Computed values

| Crystal | Case | Theory | Remark | Shortest cell edge in the pseudocubic setting [Å] | bpc (apc ≤ bpc ≤ cpc) [Å] | Longest pseudocubic axis [Å] |
|---|---|---|---|---|---|---|
| Hf0.5Zr0.5O2:Gd (18.8 cat%) in the monoclinic P21/c phase with compensating V_O on 4.69% of sites | stress-free, one quasi-random Hf13Zr13Gd6O61 cell | r2SCAN+rVV10 | not checked against measurements | 5.200 | 5.228 | 5.338 |
| polar orthorhombic (Pca21) ZrO2 | clamped to the polar phase's (111) plane at +3% biaxial strain, in its own lowest orientation | LDA | not checked against measurements | 5.077 | 5.079 | 5.281 |
| t-HfO2:Gd (P42/nmc) with 6.25% Gd on the cation sublattice and 1.56% charge-compensating V_O on the O sublattice | stress-free, one quasi-random Hf30Gd2O63 cell | PBEsol | not checked against measurements | 5.067 | 5.079 | 5.147 |
| tetragonal (P42/nmc) Hf0.5Zr0.5O2 with La on 3.12% of the cation sites and F on 1.56% of the anion sites | stress-free, one quasi-random Zr16Hf15LaO63F cell | LDA | not checked against measurements | 5.038 | 5.044 | 5.124 |
| Ga/Nb co-doped tetragonal ZrO2 (P42/nmc) with 6.25% Ga and 6.25% Nb on the cation sites | stress-free, one quasi-random Zr28Ga2Nb2O64 cell | PBEsol | not checked against measurements | 5.049 | 5.054 | 5.206 |
| non-polar orthorhombic (Pbcn) HfO2 with Fe on 6.25% of the cation sites and compensating vacancies on 1.56% of the O sites | stress-free, one quasi-random Hf30Fe2O63 cell | LDA | not checked against measurements | 4.888 | 5.127 | 5.597 |
| P21/c Hf0.5Zr0.5O2 co-doped with 6.25% Al and 3.12% Ge on the cation sublattice, charge-compensated by vacancies on 1.56% of O sites | stress-free, one quasi-random Zr15Hf14Al2GeO63 cell | r2SCAN | not checked against measurements | 5.101 | 5.143 | 5.326 |
| t-ZrO2:Al (P42/nmc) with 6.25% Al on the cation sublattice and 1.56% charge-compensating V_O on the O sublattice | clamped to the polar phase's (111) plane at +1% biaxial strain, in its own lowest orientation, one quasi-random Zr30Al2O63 cell | PBEsol | not checked against measurements | 5.068 | 5.070 | 5.198 |
| tetragonal P42/nmc ZrO2 co-doped with Y on 3.12% of cation sites and F on 1.56% of anion sites | stress-free, one quasi-random Zr31YO63F cell | r2SCAN+rVV10 | not checked against measurements | 5.092 | 5.092 | 5.208 |
| non-polar orthorhombic (Pbcn) HfO2 with Pb on 3.12% of the cation sites and compensating vacancies on 1.56% of the O sites | stress-free, one quasi-random Hf31PbO63 cell | LDA | not checked against measurements | 4.896 | 5.149 | 5.628 |
| Ti:ZrO2 in the antipolar Pbca phase, 6.25 cation% Ti | clamped to the polar phase's (111) plane at -3% biaxial strain, in its own lowest orientation, one quasi-random Zr30Ti2O64 cell | r2SCAN+rVV10 | not checked against measurements | 4.974 | 5.010 | 5.189 |
| monoclinic (P21/c) Hf0.5Zr0.5O2 with Sn on 6.25% of the cation sites and uncompensated vacancies on 3.12% of the O sites | stress-free, one quasi-random Hf15Zr15Sn2O62 cell | r2SCAN | not checked against measurements | 5.111 | 5.197 | 5.319 |
| Hf0.5Zr0.5O2:Sc (6.25 cat%) in the monoclinic P21/c phase with compensating V_O on 1.56% of sites | clamped to the polar phase's (111) plane at +1% biaxial strain, in its own lowest orientation, one quasi-random Hf15Zr15Sc2O63 cell | r2SCAN+rVV10 | not checked against measurements | 4.936 | 5.088 | 5.289 |
| polar orthorhombic (Pca21) HfO2 with Ca on 3.12% of the cation sites and compensating vacancies on 1.56% of the O sites | clamped to the polar phase's (001) plane at +3% biaxial strain, in its own lowest orientation, one quasi-random Hf31CaO63 cell | r2SCAN+rVV10 | not checked against measurements | 4.937 | 5.172 | 5.392 |
| P42/nmc ZrO2 containing 6.25 cation% Y, 6.25 cation% Gd and compensating vacancies on 3.12% of O sites | stress-free, one quasi-random Zr28Y2Gd2O62 cell | r2SCAN+rVV10 | not checked against measurements | 5.133 | 5.136 | 5.159 |
| monoclinic (P21/c) ZrO2 with La on 6.25% of the cation sites, Ge on 3.12% of the cation sites and compensating vacancies on 1.56% of the O sites | stress-free, one quasi-random Zr29La2GeO63 cell | r2SCAN+rVV10 | not checked against measurements | 5.181 | 5.251 | 5.320 |
| monoclinic HfO2 (P21/c) | stress-free | LDA | - | 5.048 | 5.142 | 5.215 |
| polar orthorhombic (Pca21) ZrO2 with Sc on 6.25% of the cation sites and compensating vacancies on 1.56% of the O sites | clamped to the polar phase's (001) plane at -1% biaxial strain, in its own lowest orientation, one quasi-random Zr30Sc2O63 cell | r2SCAN+rVV10 | not checked against measurements | 5.009 | 5.127 | 5.208 |
| yttrium-doped Hf0.5Zr0.5O2, antipolar orthorhombic phase (Pbca), 6.25% of cation sites doped, 1.56% of oxygen sites vacant as compensation | clamped to the polar phase's (111) plane at -3% biaxial strain, in its own lowest orientation, one quasi-random Hf15Zr15Y2O63 cell | r2SCAN | not checked against measurements | 4.990 | 5.056 | 5.206 |
| scandium-doped HfO2, antipolar orthorhombic phase (Pbca), 6.25% of cation sites doped, 1.56% of oxygen sites vacant as compensation | stress-free, one quasi-random Hf30Sc2O63 cell | r2SCAN+rVV10 | not checked against measurements | 4.993 | 5.060 | 5.213 |
| calcium-doped ZrO2, antipolar orthorhombic phase (Pbca), 3.12% of cation sites doped, 1.56% of oxygen sites vacant as compensation | clamped to the polar phase's (001) plane at +3% biaxial strain, in its own lowest orientation, one quasi-random Zr31CaO63 cell | r2SCAN+rVV10 | not checked against measurements | 4.919 | 5.217 | 5.431 |
| HfO2 with the monoclinic P21/c structure and dual cation substitution by Lu (12.5%) and Ta (12.5%) | stress-free, one quasi-random Hf24Lu4Ta4O64 cell | HSE06 | not checked against measurements | 5.132 | 5.183 | 5.307 |
| antipolar orthorhombic (Pbca) ZrO2 with Be on 6.25% of the cation sites and compensating vacancies on 3.12% of the O sites | stress-free, one quasi-random Zr30Be2O62 cell | LDA | not checked against measurements | 5.004 | 5.051 | 5.175 |
| gadolinium-doped ZrO2, antipolar orthorhombic phase (Pbca), 18.8% of cation sites doped, 4.69% of oxygen sites vacant as compensation | stress-free, one quasi-random Zr26Gd6O61 cell | r2SCAN | not checked against measurements; the antipolar phase is strongly distorted; a more distorted form of the stress-free antipolar phase is lower | 5.121 | 5.185 | 5.286 |
| t-Hf0.5Zr0.5O2:Gd (P42/nmc) with 6.25% Gd on the cation sublattice and 1.56% charge-compensating V_O on the O sublattice | clamped to the polar phase's (111) plane at -2% biaxial strain, in its own lowest orientation, one quasi-random Hf15Zr15Gd2O63 cell | r2SCAN | not checked against measurements; the tetragonal cell is distorted, and is tetragonal only on average | 5.108 | 5.132 | 5.240 |
| La/Sc co-doped Hf0.5Zr0.5O2 (3.12/3.12 cat.%, antipolar o-phase, Pbca) with 1.56% of its O sites vacant for charge balance | stress-free, one quasi-random Hf15Zr15LaScO63 cell | r2SCAN+rVV10 | not checked against measurements | 5.019 | 5.090 | 5.250 |
| ZrO2 with the monoclinic P21/c structure and dual cation substitution by Al (6.25%) and Ta (6.25%) | clamped to the polar phase's (001) plane at 0% biaxial strain, in its own lowest orientation, one quasi-random Zr28Al2Ta2O64 cell | r2SCAN+rVV10 | not checked against measurements | 5.019 | 5.250 | 5.273 |
| ZrO2:Ba (3.12 cat%) in the monoclinic P21/c phase with compensating V_O on 1.56% of sites | clamped to the polar phase's (001) plane at +3% biaxial strain, in its own lowest orientation, one quasi-random Zr31BaO63 cell | r2SCAN+rVV10 | not checked against measurements | 5.125 | 5.214 | 5.450 |
| HfO2 in the antipolar Pbca phase with Y substituting on 6.25% of cation sites and O-site vacancies on 1.56% (compensating) plus 3.12% (uncompensated) of O sites | stress-free, one quasi-random Hf30Y2O61 cell | LDA | not checked against measurements | 4.979 | 4.997 | 5.191 |
| t-Hf0.5Zr0.5O2:Zn (P42/nmc) with 3.12% Zn on the cation sublattice and 1.56% charge-compensating V_O on the O sublattice | clamped to the polar phase's (001) plane at 0% biaxial strain, in its own lowest orientation, one quasi-random Zr16Hf15ZnO63 cell | LDA | not checked against measurements | 4.995 | 5.014 | 5.190 |
| HfO2 with the monoclinic P21/c structure and dual cation substitution by Y (6.25%) and Ta (6.25%) | stress-free, one quasi-random Hf28Y2Ta2O64 cell | HSE06 | not checked against measurements | 5.137 | 5.182 | 5.311 |
| Sc/Ta co-doped tetragonal Hf0.5Zr0.5O2 (P42/nmc) with 12.5% Sc and 12.5% Ta on the cation sites | stress-free, one quasi-random Hf12Zr12Sc4Ta4O64 cell | HSE06 | not checked against measurements; the tetragonal cell is distorted, and is tetragonal only on average | 5.054 | 5.072 | 5.250 |